DFT results

According to r²SCAN-D4//ωB97X-D3(BJ), gaseous Ir(CO)(NH3) (name: ammine(carbonyl)iridium) (remark: not checked against measurements; includes a large, rough spin-orbit shift) has a VEA of 0.45 eV, an adiabatic EA of 0.61 eV and an E(neutral) − E(anion) at the anion's equilibrium geometry of 0.62 eV.
At the RPBE//rev-vdW-DF2 level, the reaction Ir(C2H4)2(acac)* + O* → Ir(C2H4)2* + CH3C(O)2CHC(CH3)O* on Ir(211) (acac: acetylacetonate) (remark: this method puts whole depositions too far uphill) shows a reaction energy relative to isolated adsorbed species, without coadsorbate interactions of -1.11 eV.
At the DD-r²SCAN level, a nearest-neighbor Mg$_\text{Hf}$–C$_\text{O}$ pair in ferroelectric orthorhombic HfO$_2$ (energetically preferred configuration in each charge state) (remark: the supercell may bias an open shell's anisotropy; not checked against measurements) shows a P$_{min}$ (q = +1, E$_F$ at VBM), lowest principal value of the elastic dipole tensor P$_{ij}$ (P > 0 for expansion) of -6.2 eV, an elastic dipole tensor, middle principal component, q = +1, E$_F$ at VBM, positive if the defect expands the lattice of 3.3 eV and a highest principal component of the elastic dipole tensor, P$_{max}$ (charge state +1, Fermi level at the valence band maximum, positive for expansion of the host) of 9.2 eV.
At the rev-vdW-DF2 level, the loss of one H atom from adsorbed CH$_3$CHOH to the Co(0001) surface, leaving CH$_3$CHO* and H* (remark: not checked against measurements) shows a reaction energy relative to isolated adsorbed species, without coadsorbate interactions of -0.64 eV.
According to rev-vdW-DF2, N adlayer on the Si-terminated NbSi$_2$(10-12) surface (in-plane cell area 1.53 nm²) (remark: not checked against measurements) has a mean formation energy per adsorbate at 0.7 per nm², against N$_2$(g) of -1.24 eV.
At the transition-state theory on r²SCAN+rVV10 level, the reaction O-H* + Ru(tmm)(CO)3 → O-Ru(CO)3(tmm·H)* (Ru(tmm)(CO)3 = tricarbonyl(trimethylenemethane)ruthenium) on amorphous MoO3 with 4.1 OH per nm² (a model of molybdenum's native oxide) (1.46 nm² cell, gas at 10 Pa) (remark: this method missed its lab check on sticking probabilities; one patch of a glass that a learned potential made; the product can fall back, so it assumes a further step that takes 1 s) shows a log10(r$_{net}$ / s⁻¹) per site at 150 °C, competing reactions neglected of -1.0, a log10(r$_{net}$ / s⁻¹) per site at 250 °C, competing reactions neglected of -1.6, a log10(r$_{net}$ / s⁻¹) per site at 350 °C, competing reactions neglected of -3.5 and a log10(r$_{net}$ / s⁻¹) per site at 450 °C, competing reactions neglected of -4.8.
At the CCSD(T)//ωB97X-D3(BJ) level, the gas-phase dissociative electron attachment e⁻ + SiCl(SH) → SiCl + SH⁻ (remark: not checked against measurements) shows a thermodynamic energy threshold E$_{thr}$ at 0 K of 1.37 eV.
According to PBEsol ΔSCF on HSE06 geometries, an Al atom (bonded to 4 O at 1.78 to 2.12 Å; 1.7 Å from the defect's centre; 2.0 Å into the amorphous Al2O3 from the interface) at an O vacancy (charge 0; 3.3 Å into the amorphous Al2O3 from the interface) in a stack of Al$_2$O$_3$ on the cation-terminated In$_{0.5}$Ga$_{0.5}$As(001) surface (remark: atoms' shifts narrowly missed their lab check; one small model of the interface; the alloy is an ordered stand-in; the frozen core made Al's shifts 12% off in test molecules) has an E$_B$(Al 2p, with defect) − E$_B$(Al 2p, same atom without defect) of -0.23 eV, an initial-state contribution to the Al 2p core-level shift relative to the same atom without the defect of 0.27 eV and a final-state term of ΔE$_B$(Al 2p) relative to the same atom in the defect-free model of -0.50 eV.
According to r²SCAN, a nearest-neighbor Va$_\text{Ga}$–B$_\text{Ga}$ pair in alpha-GaN (spin state with total moment 3 μB for defect charge 0 and 2 μB for defect charge -1, metastable form of the defect at charge -1) (remark: the spin is unsure; this method missed its lab check) has a (0/−) defect level above the top of the valence band of 1.00 eV and a (0/−) defect level below the bottom of the conduction band of 1.36 eV.
According to HSE06 on r²SCAN geometries, a Ga atom (bonded to 5 O; 3.55 Å from the defect) at an O vacancy holding one H (charge -1; as H on metal; the missing O was bonded to 2 In, 1 Ga and 1 Zn; nearest metals Zn at 1.7 Å, Ga at 1.7 Å, In at 2.0 Å, In at 2.3 Å and Zn at 3.2 Å) in a-InGaZnO$_4$ (cooling rate 3 K/ps) (remark: such values missed their lab check; a learned potential made the glass; it may ionize in a larger cell; metals trap two of the electrons, and in HSE06 such forms are almost never as stable as charge +1) has a quadrupole interaction constant C_Q of the ⁷¹Ga nucleus of 10.2 MHz.
At the transition-state theory with Eckart tunneling on r²SCAN-D4//ωB97X-D3(BJ) level, the gas-phase reaction HfI4 + Si(NH2)3 → HfI3 + SiI(NH2)3 (second reactant: a molecular model of a K centre, which is a threefold Si with an unpaired electron; surface modeled: silicon nitride) (remark: not checked against measurements; in ωB97M-V at 300 °C it's limited by collisions, so only an upper bound; the pair has a much lower bound form, so the molecule may stay on the site instead; another of the model's groups binds in the highest saddle, which may lie too low; overstated, as the saddle lies below the reactants; the pair may be trapped as a complex; strong spin-orbit coupling is left out) shows a log10 k$_{HPL}$ at 100 °C (k in cm³/molecule/s) of -11.0, a log10 k$_{HPL}$ at 200 °C (k in cm³/molecule/s) of -10.5, a log10 k$_{HPL}$ at 300 °C (k in cm³/molecule/s) of -10.3 and a log10 k$_{HPL}$ at 400 °C (k in cm³/molecule/s) of -10.5.
According to ωB97X-D3(BJ), gaseous TaCl4(OSiMe3)⁻ (doublet, anion of: tetrachloro(trimethylsiloxo)tantalum) has a zero-point vibrational energy of 3.281 eV.
According to a collision-limit estimate on CCSD(T)//PBE0-D3(BJ), the gas-phase reaction BFCl2 → BCl2 + F (remark: not checked against measurements) has an upper bound on log10(k∞/s⁻¹) at 200 °C of -58.4, an upper bound on log10(k∞/s⁻¹) at 300 °C of -45.2 and an upper bound on log10(k∞/s⁻¹) at 400 °C of -35.9.
At the r²SCAN+rVV10 level, an Al adatom on a free-standing 1H-MoS$_2$ monolayer with a single top-side S vacancy, biaxially stretched by 4% (TS for passing through the sheet) shows an energy penalty for distorting the sheet of 4.47 eV.
At the ωB97M-V//ωB97X-D3(BJ) level, gaseous Fe(CO)3(NMe3) (name: tricarbonyl(trimethylamine)iron) shows a ground-state multiplicity of 3.
According to scalar-relativistic PBE0, an isolated neutral Be–Hf atom pair (lowest-energy state found, with respect to the isolated atoms) (remark: not checked against measurements) has an interaction energy at a separation of 0.15 Å of 8586.6 eV, an interaction energy at a separation of 0.2 Å of 4738.4 eV, an interaction energy at a separation of 0.25 Å of 2866.8 eV, an interaction energy at a separation of 0.3 Å of 1864.1 eV, an interaction energy at a separation of 0.35 Å of 1269.2 eV and an interaction energy at a separation of 0.4 Å of 887.5 eV.